Computed values

crystal  system  method  remark  IR intensity per cell from the dynamic dipole normal to the surface [km/mol]
β-Si3N4(0001) functionalized with NH2 at 6.0/nm² and NH at 6.0/nm²  band of the C-H stretch of CH bonded to two C and Ru (5 modes per cell) at the reacting site after the step N-H* + RuCp2 → N-Ru(C5H5)* + CpH, supercell cross-section 1.5 nm²  r²SCAN+rVV10  not checked against measurements; the product may have lower forms  4.7